Calculated properties

According to vdW-DF2, O2 adsorbed on bare Ti-terminated TiN(111) (coverage 1.08 per nm², reacted: split into 2 × O (on Ti), 1 O-O bond opened) (remark: the same calculation in r2SCAN+rVV10 missed its lab check) has a reactive chemisorption energy, gas-phase reference (negative = exothermic) of -11.69 eV. According to HSE06 on r²SCAN geometries, an O atom (bonded to 1 Ga and 2 Zn at 1.80 to 1.91 Å) in amorphous InGaZnO_x (In/Ga/Zn molar ratio 1/3/6) (quenched structure 3, no defects) (remark: such values missed their lab check; a learned potential made the glass) has a ¹⁷O quadrupole coupling C_Q (eQV_zz/h) of 3.99 MHz. At the transition-state theory on PBE0-D3(BJ) level, the gas-phase reaction Al(hfac)3 + H2O → Al(OH)(hfac)2 + Hhfac (hfac: hexafluoroacetylacetonato) (remark: not checked against measurements; the saddle lies below the separated products; the barrier from the reactants' complex may be much higher) shows a lg(k′/s⁻¹) at 200 °C and 100 Pa coreactant partial pressure, pseudo-first-order of -6.8, a lg(k′/s⁻¹) at 300 °C and 100 Pa coreactant partial pressure, pseudo-first-order of -5.1 and a lg(k′/s⁻¹) at 400 °C and 100 Pa coreactant partial pressure, pseudo-first-order of -3.9. According to ωB97M-V/SMD//B3LYP-D4, the aqueous cleavage of the Si-N bond of Si(OH)3-NHSiH3 (a cluster model of silicon nitride) by H3PO4 (3 further explicit waters, etchant at 1 mol/L, associative path) (remark: this method missed its lab check; ωB97M-V's Si-N barriers are far below those from measured etch rates) has a ΔG‡(25 °C, largest rise from reactants or any earlier minimum) of 42.7 kJ mol⁻¹, a base-10 logarithm of the per-bond Eyring rate in s⁻¹ at 25 °C and an etchant concentration of 1 mol L⁻¹ of 5.3 and a decimal logarithm of the second-order Eyring rate coefficient per bond in dm³ mol⁻¹ s⁻¹ at 25 °C and infinite dilution of 5.3. According to B2GP-PLYP-D3(BJ)//ωB97X-D3(BJ), the loss of H⁻ from CHCl2I on gas-phase electron attachment to leave neutral CCl2I (remark: not checked against measurements) has a minimum energy thermochemically required for the reaction at 0 K of 3.31 eV. At the a collision-limit estimate on ωB97M(2)//PBE0-D3(BJ) level, the gas-phase reaction Ti(NMe2)3(O2CH) → Ti(NMe2)3 + O2CH (remark: not checked against measurements) shows a log10 of an upper bound on the high-pressure rate constant in s⁻¹ at 200 °C of -36.1, a log10 of an upper bound on the high-pressure rate constant in s⁻¹ at 300 °C of -26.4 and a log10 of an upper bound on the high-pressure rate constant in s⁻¹ at 400 °C of -19.6. At the RPBE level, P substituting for Si at the (114)[1-10] symmetric tilt grain boundary in C11b MoSi2 (one solute atom per 0.81 nm²) (remark: not checked against measurements; the fracture surfaces are metastable) shows a Rice-Wang change in work of separation per solute atom, solute at its most stable site on either fracture surface (negative if embrittling) of -0.44 eV. According to RPBE on rescaled r²SCAN geometries, a freestanding 0.62-nm-thick (111)-oriented thin film of NiSi2 (nickel silicide) (space group Fm-3m) (6 atomic layers, Si termination top and bottom, bulk-truncated d_12(Si–Ni) = 0.78 Å, ordered H adatoms (8 nm⁻²) on the top face only) has a highest atom-resolved magnetic moment of 0.10 μ_B, a lowest site magnetic moment (largest moment taken as positive) of 0.01 μ_B and a net magnetic moment per 7-atom cell (sum of atomic moments) of 0.23 μ_B. At the LAK on r²SCAN geometries level, an In atom (neighbours O at 2.07, 2.10, 2.11, 2.16, 2.20 and 2.48 Å; nearest metal Ga at 3.00 Å; 4.68 Å from the defect) at interstitial H (charge 0; as H on metal; nearest metals Zn at 1.8 Å, In at 2.4 Å, Zn at 2.5 Å, In at 2.9 Å and Ga at 3.2 Å) in low-density amorphous InGaZnO4 (5.53 g/cm³) (remark: a learned potential made the glass; the isotropic part lacks core polarization; this form is never the stable one in HSE06) shows a ¹¹⁵In Fermi contact hyperfine coupling of 15.3 MHz, a principal ¹¹⁵In hyperfine coupling constant of least magnitude of 9.8 MHz, a principal hyperfine parameter A_ii of ¹¹⁵In (second largest in magnitude) of 10.4 MHz and a ¹¹⁵In hyperfine interaction along the principal axis of strongest coupling of 25.9 MHz. According to r²SCAN-D4//PBE0-D3(BJ), the gas-phase reaction BH2I → BH2 + I (remark: not checked against measurements) has a reaction enthalpy for bond cleavage at 298 K of 351.0 kJ mol⁻¹. According to HSE06 on r²SCAN geometries, a Zn atom (neighbours O at 1.92, 2.01, 2.05 and 2.14 Å; nearest metal Ga at 2.82 Å; 1.84 Å from the defect) at an O vacancy (charge +1; the missing O was bonded to 1 In and 2 Zn; nearest metals Zn at 1.8 Å, In at 1.8 Å, Zn at 1.9 Å, Ga at 3.5 Å and Ga at 3.7 Å) in amorphous InGaZnO_x (In/Ga/Zn molar ratio 1/2/1) (remark: not checked against measurements; a learned potential made the glass; the isotropic part lacks core polarization; this form is never the stable one in HSE06) has a contact hyperfine coupling to the Zn-67 nucleus of 52.7 MHz, a smallest-magnitude principal value of the ⁶⁷Zn hyperfine tensor of 48.4 MHz, a ⁶⁷Zn hyperfine coupling A_yy (intermediate-magnitude principal value) of 50.4 MHz and a largest-magnitude principal value of the ⁶⁷Zn hyperfine tensor of 59.3 MHz. At the BEEF-vdW on rescaled rev-vdW-DF2 geometries level, one boron atom incorporated on the titanium sublattice of Al3Ti at 4.0 Å below the aluminum-terminated (110) face (B displaced from the lattice site after relaxation) (remark: the same calculation in rev-vdW-DF2 missed its lab check on pure metals) shows a ΔE for host + BH3(g) → host with B in place of one Ti + 3/2 H2(g) + Ti(s) of 2.40 eV. According to r²SCAN, a peroxy linkage formed by self-trapped holes (charge state +2) in an amorphous oxide of Ga and Zn in the atomic ratio 2:1 (charge +2, as a peroxide ion, with O bonded to Zn at 1.98 Å, Zn at 1.99 Å, Zn at 2.21 Å, and O bonded to Ga at 1.96 Å, Zn at 1.97 Å) (remark: a learned potential made the glass; the holes would rather be in the valence band) has an O–O bond distance of 1.512 Å, a largest harmonic vibrational wavenumber with only the defect atoms free to move of 836 cm-1 and an average Bader effective charge of the O in question of -0.70 e. According to rev-vdW-DF2//r²SCAN+rVV10, HF adsorbed on hydroxylated β-Ga2O3(010) with 5.8 terminal OH and 5.8 bridging OH per nm² (intact molecule, surface coverage 0.73 nm^-2) (remark: not checked against measurements; at best metastable, as a reacted form is lower in r2SCAN+rVV10) has a binding energy to the surface (negative if bound) of -0.78 eV. At the ωB97X-D3(BJ) level, the reaction of ZrCl4 with Si2H6 to form Zr(SiH3)Cl3 and SiH3Cl in the gas phase shows an activation entropy at 298 K and 1 bar relative to the separated reactants on the singlet surface of -165.6 J/(mol K) and a zero-point vibrational energy contribution to the enthalpy of activation from separated reactants along the singlet path of 6.9 kJ mol⁻¹. According to TASK, a Si dangling bond (backed by two Si and one O) with B in place of the Si near the interface of Al2O3 on Si(001) (0.6 Å into the Si from interface 2, the lower (001) face of Si against Al2O3) (remark: one site in one model; one charge is only metastable; the same calculation in HSE06 missed its lab check) has a Fermi energy relative to the Si VBM at which charge states 0 and -1 are equally stable of 1.20 eV and a Fermi energy relative to the Si VBM at which charge states -1 and -2 are equally stable of 1.33 eV. According to r²SCAN + T-matrix and Boltzmann transport, P on N's site in wurtzite AlN (space group P63mc) (neutral, 1e20 defects/cm³) (remark: this method missed its lab check) has an average rate of phonon scattering by defects at 2 THz from bond-stiffness changes alone of 0.21 ns⁻¹, an average rate of phonon scattering by defects at 3 THz from bond-stiffness changes alone of 1.3 ns⁻¹, an average rate of phonon scattering by defects at 4 THz from bond-stiffness changes alone of 5.7 ns⁻¹, an average rate of phonon scattering by defects at 6 THz from bond-stiffness changes alone of 110 ns⁻¹, an average rate of phonon scattering by defects at 8 THz from bond-stiffness changes alone of 92 ns⁻¹ and an average rate of phonon scattering by defects at 12 THz from bond-stiffness changes alone of 68 ns⁻¹. According to PBE0-D3(BJ)/SMD//B3LYP-D4, OH⁻-mediated Si–O bond scission in the SiO2 model cluster Si(OH)3-OSi(OH)3 in water (1 further explicit water, etchant at 1 mol/L, associative path) (remark: this method missed its lab check; with so few waters the separated reactants lie too high, so the etchant seems too reactive) has a ΔG‡(25 °C, largest rise from reactants or any earlier minimum) of 58.5 kJ mol⁻¹ and a base-10 logarithm of the per-bond Eyring rate in s⁻¹ at 25 °C and an etchant concentration of 1 mol L⁻¹ of 2.5. At the ωB97X-D3(BJ) level, the gas-phase protolysis Si(CH3)3(N(CH3)2) + N2H4 → Si(CH3)3(NHNH2) + HN(CH3)2 shows a first reactant's reacting Si–N bond length of 1.74 Å, a Mayer bond order of the first reactant's reacting silicon–nitrogen bond of 1.07, a q(Si) (Hirshfeld, reactant 1) of 0.41 e, a length of the reacting H–N bond in the second reactant of 1.02 Å and a Mayer bond index for the H-N bond that reacts in the second reactant of 0.99. At the HSE level, As on O's site in tetragonal BaTiO3 (space group P4mm) (on the 1b site with 2 Ti neighbours at a mean 2.05 Å) (remark: the perfect host is probably unstable at 0 K; a further charge may be stable; not checked against measurements) shows a highest stable defect charge state of 5 e and a minimum stable charge state of -1 e. At the optB88-vdW//r²SCAN+rVV10 level, the reaction [C8H17S]* + Mo(CO)6 → [C8H17S]Mo(CO)5* + CO at a full inhibitor layer of 1-octanethiol (bound by OctSH → C8H17S* + ½ H2; 5.9 per nm²) on bare Mo(110) slab (lateral cell area: 1.54 nm²) (remark: not checked against measurements; other bonds change too) shows a reaction energy including product desorption, relative to the separated reactants of 3.00 eV. According to ωB97M-V//r²SCAN+rVV10 with a CCSD(T) cluster correction, the etch step (*Si)2(*SiH)SiH + H2(g) → (*Si)2SiH2 + *SiH2 (H2 breaking the Si-Si dimer bond) on Si(100)-(2×1), with one H on each dimer atom (1.18 nm² cell) (remark: not checked against measurements) has an adsorption energy E_ads prior to reaction, with negative values for exothermic adsorption of -0.05 eV and a ΔE_rxn (separated reactants → product) of -0.28 eV. At the RPBE ΔSCF on r²SCAN+rVV10 geometries level, a C atom (in CH3; bonded to 3 H, and to 3 Ru of the surface; one of 2 alike) of reacted AlMe3 (split into CH3Al (on Ru) and 2 × CH3 (on Ru)) on Ru(0001) (clean surface) (surface coverage 0.99 nm⁻²) (remark: not checked against measurements; other products may be lower) shows a C 1s binding energy plus the adsorbate-free surface's work function, minus the 1s binding energy of C bonded to 3 H and Al in gaseous AlMe3 of -0.32 eV. According to binary-encounter-Bethe (BEB) theory on Hartree-Fock orbitals with an ωB97M-V threshold, gaseous RuCpH (name: (cyclopentadienyl)hydridoruthenium) (remark: not checked against measurements; Hartree-Fock's electronic state may differ from DFT's) has a total electron impact ionisation cross-section at 8 eV of 0.156 Å², a total electron impact ionisation cross-section at 10 eV of 0.688 Å², a total electron impact ionisation cross-section at 12 eV of 1.84 Å², a total electron impact ionisation cross-section at 15 eV of 3.78 Å², a total electron impact ionisation cross-section at 20 eV of 7.24 Å² and a total electron impact ionisation cross-section at 30 eV of 12.2 Å². According to PBE0-D3(BJ)//ωB97X-D3(BJ), gaseous La(iPrCp)⁻ (doublet, anion of: (isopropylcyclopentadienyl)lanthanum) has an electronic energy difference E(quartet) − E(doublet) of 0.35 eV. According to HSE06 on r²SCAN geometries, an In atom (bonded to 6 O; 3.66 Å from the defect) at an O vacancy (charge +2; the missing O was bonded to 1 In and 3 Zn; nearest metals Zn at 2.0 Å, Zn at 2.2 Å, In at 2.4 Å, Zn at 2.7 Å and Zn at 3.3 Å) in a-In-Zn-O (cation ratio In:Zn = 1:2) (remark: such values missed their lab check, which had only other elements; a learned potential made the glass; includes a lasting rearrangement of the glass) has a quadrupole coupling constant C_Q of ¹¹⁵In of 152 MHz. According to PBEsol + dilute-defect thermodynamics, titanium on the silicon site (Ti_Si) in TiSi (titanium silicide) (space group Pnma) (remark: not checked against measurements) has an effective formation energy at 300 °C in the stoichiometric crystal of 3.33 eV, an apparent activation energy of defect formation at 300 °C for a 0.2 at.% Si excess of 6.70 eV and an apparent activation energy of defect formation at 300 °C for a 0.2 at.% Ti excess of 0.00 eV. According to PBE0-D3(BJ) on r²SCAN+rVV10 geometries, the reaction Si-O + H2O → Si-OH + H-O of one molecule with one Si-O bond in Al2SiO5 (amorphous) (lowest located in a site search for this bond type) (remark: barely checked against measurements; a learned potential made the glass; probably about 0.2 eV too low, to judge by coupled cluster on molecules; the search is unsure in glasses with a metal; the attacked bond doesn't fully break) has an energy of the activated complex relative to the free gas and the bare glass of -0.33 eV. According to r²SCAN+rVV10//rev-vdW-DF2, an adlayer of chd on Al-terminated RuAl(100) (1.61 nm² cell, chd: 1,3-cyclohexadiene) (remark: not checked against measurements) has a mean adsorption energy (per adsorbate, negative for favorable adsorption) at a surface density of 0.6 nm⁻² of -1.70 eV, a mean adsorption energy (per adsorbate, negative for favorable adsorption) at a surface density of 1.2 nm⁻² of -1.75 eV, a mean adsorption energy (per adsorbate, negative for favorable adsorption) at a surface density of 1.9 nm⁻² of -1.74 eV and a mean adsorption energy (per adsorbate, negative for favorable adsorption) at a surface density of 2.5 nm⁻² of -1.75 eV. According to r²SCAN-D4//ωB97X-D3(BJ), POBr3 → POBr2 + Br (gas phase) (remark: not checked against measurements) has a bond cleavage energy at 0 K of 2.74 eV. At the HSE06-D3//r²SCAN+rVV10 level, AlMe3 adsorbed on bare InP(110) (intact molecule, surface coverage 0.68 nm^-2) (remark: the same calculation in r2SCAN+rVV10 missed its lab check) shows a ΔE_ads relative to ½ Al2(CH3)6(g) of -1.05 eV. At the r²SCAN level, phosphorus substituting for oxygen (P_O) in MgO (magnesium oxide) shows a nearest-neighbour P–O distance, charge state +5 of 1.58 Å, an off-center displacement of P (charge state +5) of 1.63 Å, a nearest-neighbour P–O distance, charge state +3 of 1.69 Å and an off-center displacement of P (charge state +3) of 1.53 Å.